Calculated properties

formula & case & theory & remark & result \\
\hline
the gas-phase oxidative addition Mo(CH2CHCHCH2)2 + HCl → MoH(CH2CHCHCH2)2Cl & - & PBE0-D3(BJ)//ωB97X-D3(BJ) & the same calculation in ωB97M-V missed its lab check on transition metals' reaction enthalpies; a species has a lower, rearranged form & enthalpy of reaction at 298 K -162.0 kJ/mol \\
the gas-phase ligand exchange RuHF4 + AlH3 → RuH2F3 + AlH2F & - & ωB97M-V//ωB97X-D3(BJ) & not checked against measurements; a species has a lower, rearranged form; a species is a high-lying doublet, not what would really form & enthalpy of reaction at 298 K -102.2 kJ/mol; reaction Gibbs free energy (T = 100 °C, p = 1 bar) -110.7 kJ/mol; reaction Gibbs free energy (T = 200 °C, p = 1 bar) -112.8 kJ/mol; reaction Gibbs free energy (T = 300 °C, p = 1 bar) -114.8 kJ/mol; reaction Gibbs free energy (T = 400 °C, p = 1 bar) -116.8 kJ/mol \\
gas-phase abstraction Co(EtCp)2 + CH3 → Co(cyclo[C(CH2CH2)CHCHCHCH])(EtCp) + CH4 & - & PW6B95-D3(BJ)//ωB97X-D3(BJ) & the same calculation in ωB97M-V missed its lab check on transition metals' reaction enthalpies; a species has a lower, rearranged form & enthalpy of reaction at 298 K -20.3 kJ/mol \\
the gas-phase protolysis TiFI3 + HF → TiF2I2 + HI & - & r2SCAN-D4//ωB97X-D3(BJ) & the same calculation in ωB97M-V missed its lab check on transition metals' reaction enthalpies & enthalpy of reaction at 298 K -38.8 kJ/mol \\
gas-phase ligand-exchange reaction ReF$_{6}$ + Al(CH$_{3}$)$_{2}$Cl → ReClF$_{5}$ + Al(CH$_{3}$)$_{2}$F & - & CCSD(T)//ωB97X-D3(BJ) & not checked against measurements; strong spin-orbit coupling is left out & enthalpy of reaction at 298 K -23.2 kJ/mol \\
gas-phase ligand exchange Ru(dmpd)2 + AlCl3 → Ru(dmpd)Cl + Al(dmpd)Cl2 & dmpd: 2,4-dimethylpentadienyl & PBE0-D3(BJ)//ωB97X-D3(BJ) & not checked against measurements & enthalpy of reaction at 298 K 124.4 kJ/mol \\
abstraction reaction Ta(CH$_{3}$O)$_{5}$ + Cl → Ta(CH$_{3}$O)$_{4}$(HCHO) + HCl in the gas phase & - & ωB97M-V//ωB97X-D3(BJ) & this method missed its lab check on transition metals' reaction enthalpies & enthalpy of reaction at 298 K -40.5 kJ/mol; reaction Gibbs free energy (T = 100 °C, p = 1 bar) -51.4 kJ/mol; reaction Gibbs free energy (T = 200 °C, p = 1 bar) -54.6 kJ/mol; reaction Gibbs free energy (T = 300 °C, p = 1 bar) -57.9 kJ/mol; reaction Gibbs free energy (T = 400 °C, p = 1 bar) -61.2 kJ/mol \\
gas-phase abstraction ScCp2Cl + GeH3 → ScCp2 + GeH3Cl & - & r2SCAN-D4//ωB97X-D3(BJ) & the same calculation in ωB97M-V missed its lab check on transition metals' reaction enthalpies & enthalpy of reaction at 298 K 87.2 kJ/mol \\
the gas-phase protolysis SiH2I2 + PH3 → PH2SiHI2 + H2 & - & PBE0-D3(BJ)//ωB97X-D3(BJ) & - & enthalpy of reaction at 298 K -20.3 kJ/mol \\
gas-phase reaction SiH(CH$_{3}$)$_{3}$ + H$_{2}$ → SiH$_{2}$(CH$_{3}$)$_{2}$ + CH$_{4}$ & - & CCSD(T)//ωB97X-D3(BJ) & - & enthalpy of reaction at 298 K -13.1 kJ/mol \\
the gas-phase protolysis MoF5 + CH3CH(CH3)OH → Mo(CH3CH(CH3)O)F4 + HF & - & PBE0-D3(BJ)//ωB97X-D3(BJ) & the same calculation in ωB97M-V missed its lab check on transition metals' reaction enthalpies & enthalpy of reaction at 298 K -38.1 kJ/mol \\
the gas-phase abstraction Nb((CH3)3CN)(N(CH3)2)3 + CH3 → Nb(CH3C(CH2)(CH3)N)(N(CH3)2)3 + CH4 & - & PBE0-D3(BJ)//ωB97X-D3(BJ) & the same calculation in ωB97M-V missed its lab check on transition metals' reaction enthalpies & enthalpy of reaction at 298 K -8.9 kJ/mol \\
gas-phase ligand-exchange reaction HfHF$_{3}$ + BH$_{3}$ → HfH$_{2}$F$_{2}$ + BH$_{2}$F & - & PW6B95-D3(BJ)//ωB97X-D3(BJ) & not checked against measurements & enthalpy of reaction at 298 K 77.6 kJ/mol \\
gas-phase reaction Ru(cyclo[CHCHCHCHN])(EtCp) + Si(OH)3(Si(OH)3) → Ru(Si(OH)3)(EtCp) + Si(OH)3(cyclo[NCHCHCHCH]) & second reactant: a molecular model of an oxygen vacancy, which is an Si-Si bond; surface modeled: silica & r2SCAN-D4//ωB97X-D3(BJ) & not checked against measurements; the new group bends back onto the metal, which a surface may not allow & enthalpy of reaction at 298 K 131.6 kJ/mol \\
gas-phase ligand-exchange reaction MoBr$_{4}$ + Al(CH$_{3}$)$_{3}$ → Mo(CH$_{3}$)Br$_{3}$ + Al(CH$_{3}$)$_{2}$Br & - & PW6B95-D3(BJ)//ωB97X-D3(BJ) & not checked against measurements & enthalpy of reaction at 298 K -44.7 kJ/mol \\
gas-phase reaction MoO$_{2}$Br$_{2}$ + PH$_{3}$ → MoO$_{2}$(PH$_{2}$)Br + HBr & - & r2SCAN-D4//ωB97X-D3(BJ) & the same calculation in ωB97M-V missed its lab check on transition metals' reaction enthalpies & enthalpy of reaction at 298 K 86.8 kJ/mol \\
gas-phase protolysis TiCp(OH)2Cl + H2O → TiCp(OH)3 + HCl & - & ωB97M-V//ωB97X-D3(BJ) & this method missed its lab check on transition metals' reaction enthalpies & enthalpy of reaction at 298 K 40.3 kJ/mol; reaction Gibbs free energy (T = 100 °C, p = 1 bar) 41.8 kJ/mol; reaction Gibbs free energy (T = 200 °C, p = 1 bar) 42.0 kJ/mol; reaction Gibbs free energy (T = 300 °C, p = 1 bar) 42.0 kJ/mol; reaction Gibbs free energy (T = 400 °C, p = 1 bar) 41.9 kJ/mol \\
gas-phase reaction Mo(MeCp)(CO)(NO) + Si(CH3)(OSiH3)3 → Mo(Si(OSiH3)3)(MeCp)(CH3)(CO)(NO) & second reactant: a molecular model of a methyl; surface modeled: a low-k organosilicate & ωB97M-V//ωB97X-D3(BJ) & not checked against measurements; the path may end in a higher isomer of the product & enthalpy of reaction at 298 K -68.2 kJ/mol; reaction Gibbs free energy (T = 100 °C, p = 1 bar) 9.6 kJ/mol; reaction Gibbs free energy (T = 200 °C, p = 1 bar) 31.0 kJ/mol; reaction Gibbs free energy (T = 300 °C, p = 1 bar) 52.3 kJ/mol; reaction Gibbs free energy (T = 400 °C, p = 1 bar) 73.5 kJ/mol \\
gas-phase reaction of YCl$_{3}$ with HN(CH$_{3}$)$_{2}$ to form Y(N(CH$_{3}$)$_{2}$)Cl$_{2}$ by proton transfer and HCl elimination & - & ωB97M-V//ωB97X-D3(BJ) & this method missed its lab check on transition metals' reaction enthalpies & enthalpy of reaction at 298 K 107.6 kJ/mol; reaction Gibbs free energy (T = 100 °C, p = 1 bar) 113.5 kJ/mol; reaction Gibbs free energy (T = 200 °C, p = 1 bar) 115.4 kJ/mol; reaction Gibbs free energy (T = 300 °C, p = 1 bar) 117.2 kJ/mol; reaction Gibbs free energy (T = 400 °C, p = 1 bar) 118.9 kJ/mol \\
gas-phase protolysis Hf(N(CH3)2)3Cp + N2H4 → Hf(N(CH3)2)2(NH2NH)Cp + HN(CH3)2 & - & PW6B95-D3(BJ)//ωB97X-D3(BJ) & the same calculation in ωB97M-V missed its lab check on transition metals' reaction enthalpies & enthalpy of reaction at 298 K -25.5 kJ/mol \\
gas-phase ligand exchange Rh(acac)(cod) + AlI3 → Rh(cod)I + Al(acac)I2 & acac: acetylacetonate, cod: 1,5-cyclooctadiene & PW6B95-D3(BJ)//ωB97X-D3(BJ) & not checked against measurements & enthalpy of reaction at 298 K -116.5 kJ/mol \\
gas-phase protolysis Pt(MeCp)(CH3)3 + PH3 → Pt(MeCp)(CH3)2(PH2) + CH4 & - & PW6B95-D3(BJ)//ωB97X-D3(BJ) & the same calculation in ωB97M-V missed its lab check on transition metals' reaction enthalpies & enthalpy of reaction at 298 K -92.6 kJ/mol \\
the gas-phase protolysis SnClI3 + HI → SnI4 + HCl & - & ωB97M-V//ωB97X-D3(BJ) & - & enthalpy of reaction at 298 K -19.8 kJ/mol; reaction Gibbs free energy (T = 100 °C, p = 1 bar) -12.8 kJ/mol; reaction Gibbs free energy (T = 200 °C, p = 1 bar) -10.5 kJ/mol; reaction Gibbs free energy (T = 300 °C, p = 1 bar) -8.3 kJ/mol; reaction Gibbs free energy (T = 400 °C, p = 1 bar) -6.0 kJ/mol \\
gas-phase ligand-exchange reaction ReCl$_{5}$ + AlI$_{3}$ → ReCl$_{4}$I + AlClI$_{2}$ & - & r2SCAN-D4//ωB97X-D3(BJ) & not checked against measurements; strong spin-orbit coupling is left out & enthalpy of reaction at 298 K -24.2 kJ/mol \\